compound & space group & method & remark & energy of mixing from Ni4GeSi3 and Pt4GeSi3 in the Pm structure [meV/atom] \\
\hline
Pt$_{3}$NiGeSi$_{3}$ & Pm, monoclinic & optB88-vdW & doubtful: it includes the strain energy of another functional's geometry & -1.132 \\